According to optB88-vdW, Pb replacing Bi (Pb$_\text{Bi}$) (site 2 of 2) in Bi$_2$HfO$_6$Sr (R3, No. 146) (1/6 substitution) (remark: doubtful: the moment doesn't fit the electron count, so bands are partly filled on this k-mesh) has a computed widest band gap in the vicinity of the Fermi level of 2.634 eV and a computed ε(lowest unoccupied) − ε(highest occupied) of 0.000 eV.
At the r²SCAN level, a neutral missing Ga atom (V$_\text{Ga}$) (site 1 of 6) in As$_2$Ga$_6$InP$_5$ (R3m, No. 160) (42-atom host supercell) (remark: doubtful: the moment doesn't fit the electron count, so bands are partly filled on this k-mesh) shows a net spin magnetic moment per cell of 1.625 Bohr magnetons and a largest on-site spin moment of 0.324 Bohr magnetons.
At the BEEF-vdW level, the (100) surface plane of InPd$_2$Th$_2$ (P4/mbm, No. 127) (t$_{film}$ = 3.9 Å) shows a computed E$_{gap}$ of 0.00 eV.
At the PET-OMat-S (machine-learned potential) level, Mg3Y3ZnSi2 (P-62m) shows an atomic volume of 21.7 Å³/atom.
At the HSE06 level, S replacing O (S$_\text{O}$) (next to 2 Si) in K2NiF4-type Ca$_2$O$_4$Si (I4/mmm, No. 139) (1/20 substitution) shows a unit-cell parameter c of 11.58 Å, a ⟨d$_{NN}$⟩ (dopant site, 2-fold coordination) of 2.169 Å and a relative change in volume per atom of 6.154 %.
At the r²SCAN level, the (100) surface plane of Cl$_6$MgMnRb (C2, No. 5) (t$_{film}$ = 6.5 Å) shows a largest on-site spin moment of 3.670 Bohr magnetons.
According to WC, the (11-20) surface of Zr2N2S (P-3m1) (5.4 Å film) has an E$_{vac}$ − E$_{CBM}$ of 3.10 eV.
At the HISS level, Al2SiTe (I-42d) shows a computed E$_{gap}$ of 1.82 eV.
According to HSE06, the (100) surface plane of Co$_2$In$_4$Sc$_5$ (Pbam, No. 55) (t$_{film}$ = 11.2 Å) has an electronic DOS in a window of about ±0.2 eV centered on the Fermi energy of 0.460 states/eV per atom.
According to r2SCAN50, chalcopyrite CdP$_2$Sn has a computed widest band gap in the vicinity of the Fermi level of 3.509 eV and a computed ε(lowest unoccupied) − ε(highest occupied) of 3.509 eV. Measurements on it find a band gap of 1.17 eV (chalcopyrite).
At the evGW@r2SCAN level, ordered Mg$_{0.125}$Zn$_{0.875}$S$_{0.875}$Te$_{0.125}$ (P1, No. 1) shows a computed widest band gap in the vicinity of the Fermi level of 2.729 eV and a computed ε(lowest unoccupied) − ε(highest occupied) of 2.729 eV.
According to HSE06, the (001) surface plane of Ca$_2$N$_3$P (Cmce, No. 64) (t$_{film}$ = 16.8 Å) has a surface energy of 1.18 J/m².
At the PBEsol level, Br$_2$Po$_2$Th (C2/m, No. 12) shows a cell length a of 7.224 Å, a unit cell dimension b of 14.36 Å, a unit-cell parameter c of 7.485 Å, a ρ$_{calc}$ of 7.710 g cm⁻³, an average nearest-neighbor distance of 2.951 Å and a lattice parameter β (conventional cell) of 116.0 degrees.
According to r2SCAN+SOC, a neutral missing Zr atom (V$_\text{Zr}$) in O$_6$PbSc$_2$Zr (Pmn2$_1$, No. 31) (40 atoms per supercell, pure elements as reference) has an E$_{form}$ of 11.12 eV.
At the PET-OMAD-S (machine-learned potential) level, a neutral missing S atom (V$_\text{S}$) in HgIn$_2$S$_4$ thiospinel (28 atoms per supercell, pure elements as reference) shows an E$_{form}$ of 1.61 eV.
At the HSE06 level, a neutral Ba interstitial in BaPd2Cu3 (P6/mmm) (36-atom cell) shows an electronic DOS in a window of about ±0.4 eV centered on the Fermi energy of 0.250 states/eV per atom.
According to mTASK, Mo replacing P (Mo$_\text{P}$) in Ag$_3$PS$_4$ (Pmn2$_1$, No. 31) (1/4 substitution) has a net spin magnetic moment per cell of 1 Bohr magnetons and a largest on-site spin moment of 0.932 Bohr magnetons.
According to r²SCAN, a neutral Pd-on-Si antisite in Mg2Pd3Si (R-3m) (24-atom cell, from the pure elements) has an E$_{form}$ of 1.81 eV.
At the r²SCAN level, AgAs$_2$La$_2$S (C2/m, No. 12) shows an atomic volume of 25.4 Å³/atom.
At the r²SCAN level, La$_3$Pd$_2$Sn$_4$ (C2/m, No. 12) shows a formation energy per atom of -0.91 eV per atom.
At the SevenNet-0 (machine-learned potential) level, Ag substituting for Ni in Ca2Ni6GeC (R-3m) (1 in 24) shows an energy of substitution of 0.67 eV.
According to WC, the (001) surface plane of TiW$_2$ (I4/mmm, No. 139) (t$_{film}$ = 9.5 Å) has a workfunction of 4.14 eV.
According to r2SCAN+rVV10, a two-dimensional crystal of GeI$_2$La$_2$ (P$\bar{3}$m1, No. 164) (3 monolayers) has a computed minimum vertical band gap of 0.573 eV.
At the r²SCAN level, a neutral missing Au atom (V$_\text{Au}$) in AuBa$_2$ (I4/mcm, No. 140) (24-atom host supercell) shows an average outward displacement of the defect's nearest neighbors of 0.042 Å and a largest displacement of a host atom of 0.096 Å.
According to r2SCAN+rVV10, the (101) surface plane of CaPb (P4/mmm, No. 123) (t$_{film}$ = 11.2 Å) (remark: doubtful) has an electronic DOS in a window of about ±0.2 eV centered on the Fermi energy of 0.527 states/eV per atom.
At the r²SCAN level, N replacing O (N$_\text{O}$) in HfOZr$_3$ (R$\bar{3}$m, No. 166) (1/7 substitution) shows an electronic DOS in a window of about ±0.4 eV centered on the Fermi energy of 0.748 states/eV per atom.
According to LDA, ordered Ta$_{0.25}$Nb$_{0.75}$As$_{0.125}$P$_{0.875}$ (Pm, No. 6) has a computed ε(lowest unoccupied) − ε(highest occupied) of 0.000 eV.
At the HSE06 level, a two-dimensional crystal of S$_{10}$Sn$_4$Zr shows an E$_{vac}$ − E$_{CBM}$ of 5.50 eV.
At the r2SCANh level, a neutral N-on-P antisite in Ga3Al3N4P2 (P-4m2) (48-atom cell) shows a computed widest band gap in the vicinity of the Fermi level of 0.960 eV and a computed ε(lowest unoccupied) − ε(highest occupied) of 0.960 eV.
According to PET-OMat-S (machine-learned potential), Al$_2$Mn$_2$V$_3$ (R$\bar{3}$m, No. 166) has an isotropic shear modulus μ (Hill approximation) of 84.42 GPa, a Hill-averaged Young's modulus of 215.1 GPa, an elastic stiffness c11 of 292.7 GPa, an elastic stiffness c12 of 109.6 GPa, an elastic stiffness c13 of 81.42 GPa and an elastic stiffness c33 of 297.4 GPa.
At the vdW-DF3-opt2 level, the (101) surface plane of Mg$_3$Sr$_4$ (I4/mmm, No. 139) (t$_{film}$ = 8.1 Å) shows an electronic DOS in a window of about ±0.2 eV centered on the Fermi energy of 1.042 states/eV per atom.
According to HSE06, the (110) surface plane of AuIrTi$_4$ (P4/mmm, No. 123) (t$_{film}$ = 4.3 Å) has a computed E$_{gap}$ of 0.00 eV.